MgZn2-type UNi$_2$, neutral U-on-Ni antisite (site 2 of 2), calculated in a cell of 36 atoms by DFT-PBEsol → degree of spin polarisation around E$_F$ 17.24 %
CoPt$_2$Al [P4/mmm, tetragonal], Pb dopant on an Al site, sublattice concentration 1/8 by DFT-r2SCAN → degree of spin polarisation around E$_F$ -48.76 %, maximum spin magnetic moment on a single atom 1.949 Bohr magnetons
EuZn$_2$Sn$_2$ [P4/nmm, tetragonal], (100) face, 6.8 Å thick layer by DFT-r2SCAN → degree of spin polarisation around E$_F$ 50.99 %, maximum spin magnetic moment on a single atom 6.975 Bohr magnetons
BaMnIrAs$_2$ [I-4m2, tetragonal], (100) face, 7.9 Å thick layer by DFT-r2SCAN (remark: not the ground state; doubtful) → degree of spin polarisation around E$_F$ 4.97 %
4H-BaCrO3 [P63/mmc] by DFT-HSE06 (remark: not the ground state) → degree of spin polarisation around E$_F$ 99.82 %, maximum spin magnetic moment on a single atom 1.809 Bohr magnetons
Ba3Fe2SnO9 [P4/mmm], Zn substituting for Fe, 1 in 4 by DFT-PBEsol (remark: doubtful) → degree of spin polarisation around E$_F$ 4.59 %
Cr$_3$Rh$_4$ [I4/mmm, tetragonal], (100) face, 6.6 Å thick layer by r2SCAN+rVV10 (remark: doubtful) → degree of spin polarisation around E$_F$ 24.20 %, maximum spin magnetic moment on a single atom 3.212 Bohr magnetons
Co3Pd [P63/mmc], (0001) surface, 8.2 Å film by HISS (remark: doubtful) → degree of spin polarisation around E$_F$ 0.44 %
BaCo2Ge2 [I4/mmm], (100) surface, 4.0 Å film by DFT-HSE06 (remark: doubtful) → degree of spin polarisation around E$_F$ 50.55 %
Fe$_3$Co$_2$Ni$_7$ [C2, monoclinic], (001) face, 6.0 Å thick layer by DFT-PBEsol (remark: doubtful) → degree of spin polarisation around E$_F$ -60.98 %
LiTiFePt [F-43m] by DFT-PBEsol (remark: doubtful) → degree of spin polarisation around E$_F$ -38.82 %, maximum spin magnetic moment on a single atom 0.604 Bohr magnetons
TiCoPtGa [R3m, rhombohedral], neutral Co monovacancy, calculated in a cell of 32 atoms by DFT-PBEsol → degree of spin polarisation around E$_F$ 9.21 %, total spin moment per cell 1.042 Bohr magnetons, maximum spin magnetic moment on a single atom 1.320 Bohr magnetons